Calculations on single-layer MoS2 with 11.5 adsorbed H atoms per nm² (1.40 nm² surface cell) with r2SCAN+rVV10 (remark: a rebuilt layer, which a real surface needn't reach) yield a mean Bader charge (added H bonded to 1 S) of 0.05 e and a mean H-S bond length (added H bonded to 1 S) of 1.392 Å. Calculations on pristine m-HfO2(-111) after substitution of S for 5.3 O/nm² (1.31 nm² surface cell) with r2SCAN+rVV10 yield a mean Bader charge (added S bonded to 2 Hf) of -1.07 e and a mean S-Hf bond length (added S bonded to 2 Hf) of 2.440 Å. Calculations on the silicon (110) surface, fully hydrogen-terminated with one H per top Si atom, after adsorbing 3.2 HCl per nm² (1.25 nm² surface cell) with r2SCAN+rVV10 (remark: a rebuilt layer, which a real surface needn't reach) yield a mean Bader charge (added Cl bonded to 1 Si) of -0.77 e and a mean Cl-Si bond length (added Cl bonded to 1 Si) of 2.057 Å. Calculations on initially clean bixbyite In2O3(111) with 3.4 O atoms per nm² each replaced by 2 Br (1.78 nm² surface cell) with r2SCAN+rVV10 (remark: a rebuilt layer, which a real surface needn't reach) yield a mean Bader charge (added Br bonded to 3 In) of -0.57 e and a mean Br-In bond length (added Br bonded to 3 In) of 2.835 Å. With r2SCAN+rVV10, we obtain for rearranged F-containing amorphous Al2O3 after replacement of 1.8 O/nm² with 2 F each (1.11 nm² surface cell) (remark: a rebuilt layer, which a real surface needn't reach; one patch of a glass that a learned potential made) a mean Bader charge (added F bonded to 1 Al) of -0.89 e and a mean F-Al bond length (added F bonded to 1 Al) of 1.670 Å. With r2SCAN+rVV10, we obtain for the initially bare GaAs(110) surface at HF coverage of 0.7 nm⁻² (1.35 nm² surface cell) a mean Bader charge (added H bonded to 1 As) of -0.20 e and a mean H-As bond length (added H bonded to 1 As) of 1.510 Å. With r2SCAN+rVV10, we obtain for the initially bare GaN(10-10) surface at HCl coverage of 9.1 nm⁻² (0.99 nm² surface cell) (remark: a rebuilt layer, which a real surface needn't reach) a mean Bader charge (added H bonded to 1 N) of 0.43 e and a mean H-N bond length (added H bonded to 1 N) of 1.032 Å. Calculations on Cl-covered Ru(0001) at a coverage of 5.3 Cl atoms/nm², starting from the clean surface (0.76 nm² surface cell) with r2SCAN+rVV10 yield a mean Bader charge (added Cl bonded to 3 Ru, in an fcc hollow) of -0.49 e and a mean Cl-Ru bond length (added Cl bonded to 3 Ru, in an fcc hollow) of 2.484 Å. With r2SCAN+rVV10, we obtain for TiN (100) surface, bare before adsorption, with 1.4 × 10¹⁴ Br atoms/cm² adsorbed (0.71 nm² surface cell) a mean Bader charge (added Br bonded to 1 Ti) of -0.68 e and a mean Br-Ti bond length (added Br bonded to 1 Ti) of 2.512 Å. With r2SCAN+rVV10, we obtain for Si0.5Ge0.5(100), with OH on each dimer's Si and H on its Ge, on alternate sides of the row, after replacing 1.6 OH per nm² by Cl (1.23 nm² surface cell) (remark: one random arrangement of the alloy) a mean Bader charge (added Cl bonded to 1 Si) of -0.79 e and a mean Cl-Si bond length (added Cl bonded to 1 Si) of 2.085 Å. Calculations on rearranged OH-terminated amorphous SiO2 after adsorption of 0.7 HCl/nm² (1.45 nm² surface cell) with r2SCAN+rVV10 (remark: one patch of a glass that a learned potential made) yield a mean Bader charge (added H bonded to 1 Cl) of 0.41 e and a mean H-Cl bond length (added H bonded to 1 Cl) of 1.317 Å. Calculations on Cl adsorbed on clean Ge(100)-p(2×2) with tilted dimers, 1.6 atoms/nm² (1.28 nm² surface cell) with r2SCAN+rVV10 yield a mean Bader charge (added Cl bonded to 1 Ge) of -0.56 e and a mean Cl-Ge bond length (added Cl bonded to 1 Ge) of 2.180 Å. With r2SCAN+rVV10, we obtain for initially bare amorphous InGaZnO4, after adsorbing 0.9 HCl per nm² (1.16 nm² cell) (remark: one patch of a glass that a learned potential made) a mean Bader charge (added Cl bonded to 2 Zn) of -0.63 e and a mean Cl-Zn bond length (added Cl bonded to 2 Zn) of 2.349 Å. Calculations on a rearranged model of NH2- and NH-bearing amorphous Si3N4 with HF adsorbed at an areal density of 0.9 nm⁻² (1.16 nm² surface cell) with r2SCAN+rVV10 (remark: a rebuilt layer, which a real surface needn't reach; one patch of a glass that a learned potential made) yield a mean Bader charge (added H bonded to 1 N) of 0.42 e and a mean H-N bond length (added H bonded to 1 N) of 1.001 Å. Calculations on reconstructed, F-bearing fluorinated monoclinic ZrO2(-111) after substitution of F for O (4.5 O sites per nm², 2 F per site) (1.33 nm² surface cell) with r2SCAN+rVV10 (remark: a rebuilt layer, which a real surface needn't reach) yield a mean Bader charge (added F bonded to 3 Zr, with at least one of those over 0.6 Å above it) of -0.79 e and a mean F-Zr bond length (added F bonded to 3 Zr, with at least one of those over 0.6 Å above it) of 2.299 Å. Calculations on hydroxylated bixbyite Y2O3(111), with 3.1 bridging OH per nm², after replacing 1.0 OH per nm² by Cl (1.94 nm² surface cell) with r2SCAN+rVV10 yield a mean Bader charge (added Cl bonded to 3 Y) of -0.82 e and a mean Cl-Y bond length (added Cl bonded to 3 Y) of 2.939 Å. Calculations on a fluorinated w-ZnO(0001) slab (bridging F: 5.6 nm⁻²) with 0.9 HF nm⁻² adsorbed (1.08 nm² surface cell) with r2SCAN+rVV10 (remark: a rebuilt layer, which a real surface needn't reach; the polar slab has an unscreened field) yield a mean Bader charge (added F bonded to 4 Zn, with at least one of those over 0.6 Å above it) of -0.80 e and a mean F-Zn bond length (added F bonded to 4 Zn, with at least one of those over 0.6 Å above it) of 2.204 Å. With r2SCAN+rVV10, we obtain for O-covered Rh(100) at a coverage of 27.9 O atoms/nm², starting from the clean surface (1.15 nm² surface cell) (remark: a rebuilt layer, which a real surface needn't reach; its electronic state is in doubt) a mean Bader charge (added O bonded to 3 Rh) of -0.76 e and a mean O-Rh bond length (added O bonded to 3 Rh) of 1.979 Å. Calculations on Cl-covered Al(110) at a coverage of 2.2 Cl atoms/nm², starting from the clean surface (0.90 nm² surface cell) with r2SCAN+rVV10 yield a mean Bader charge (added Cl bonded to 1 Al) of -0.84 e and a mean Cl-Al bond length (added Cl bonded to 1 Al) of 2.137 Å. With r2SCAN+rVV10, we obtain for hydroxylated anatase TiO2(001), with 4.7 terminal OH per nm², after replacing 0.8 OH per nm² by Cl (1.28 nm² cell) (remark: a rebuilt layer, which a real surface needn't reach) a mean Bader charge (added Cl bonded to 1 Ti) of -0.62 e and a mean Cl-Ti bond length (added Cl bonded to 1 Ti) of 2.310 Å. Calculations on RuAl (110) surface, bare before adsorption, with 1.0 × 10¹⁴ S atoms/cm² adsorbed (1.00 nm² surface cell) with r2SCAN+rVV10 (remark: r2SCAN+rVV10's magnetism here may be an artefact) yield a mean Bader charge (added S bonded to 1 Al and 2 Ru) of -0.79 e, a mean S-Ru bond length (added S bonded to 1 Al and 2 Ru) of 2.261 Å and a mean S-Al bond length (added S bonded to 1 Al and 2 Ru) of 2.401 Å. With r2SCAN+rVV10, we obtain for hydroxylated rutile SnO2(110), with 4.7 terminal OH and 4.7 bridging OH per nm², after adsorbing 3.1 HF per nm² (1.29 nm² surface cell) (remark: sensitive to the slab's thickness) a mean Bader charge (added H bonded to 1 O) of 0.62 e and a mean H-O bond length (added H bonded to 1 O) of 0.968 Å. Calculations on NiAl (110) surface, bare before adsorption, with 17.3 × 10¹⁴ N atoms/cm² adsorbed (0.92 nm² surface cell) with r2SCAN+rVV10 (remark: a rebuilt layer, which a real surface needn't reach) yield a mean Bader charge (added N bonded to 3 Al and 2 Ni, with at least one of those over 0.6 Å above it) of -1.97 e, a mean N-Ni bond length (added N bonded to 3 Al and 2 Ni, with at least one of those over 0.6 Å above it) of 1.920 Å and a mean N-Al bond length (added N bonded to 3 Al and 2 Ni, with at least one of those over 0.6 Å above it) of 1.967 Å. With r2SCAN+rVV10, we obtain for S-covered Cu(111) at a coverage of 9.1 S atoms/nm², starting from the clean surface (0.66 nm² surface cell) (remark: a rebuilt layer, which a real surface needn't reach) a mean Bader charge (added S bonded to 7 Cu) of -0.73 e and a mean S-Cu bond length (added S bonded to 7 Cu) of 2.402 Å. Calculations on H-covered Ir(100) at a coverage of 6.8 H atoms/nm², starting from the clean surface (1.18 nm² surface cell) with r2SCAN+rVV10 yield a mean Bader charge (added H bonded to 2 Ir) of -0.15 e and a mean H-Ir bond length (added H bonded to 2 Ir) of 1.788 Å. Calculations on the initially bare AlN(10-10) surface at HBr coverage of 3.2 nm⁻² (0.93 nm² surface cell) with r2SCAN+rVV10 yield a mean Bader charge (added Br bonded to 1 Al) of -0.81 e and a mean Br-Al bond length (added Br bonded to 1 Al) of 2.318 Å. With r2SCAN+rVV10, we obtain for Cl-covered Ni(111) at a coverage of 19.2 Cl atoms/nm², starting from the clean surface (0.62 nm² surface cell) (remark: a lower structure may exist; a rebuilt layer, which a real surface needn't reach) a mean Bader charge (added Cl bonded to 2 Ni) of -0.55 e and a mean Cl-Ni bond length (added Cl bonded to 2 Ni) of 2.264 Å. Calculations on H-covered Mo(110) at a coverage of 10.7 H atoms/nm², starting from the clean surface (0.84 nm² surface cell) with r2SCAN+rVV10 yield a mean Bader charge (added H bonded to 3 Mo) of -0.48 e and a mean H-Mo bond length (added H bonded to 3 Mo) of 1.986 Å. Calculations on the initially bare MgO(100) surface at HBr coverage of 2.8 nm⁻² (1.41 nm² surface cell) with r2SCAN+rVV10 (remark: a rebuilt layer, which a real surface needn't reach) yield a mean Bader charge (added Br bonded to 2 Mg) of -0.85 e and a mean Br-Mg bond length (added Br bonded to 2 Mg) of 2.625 Å.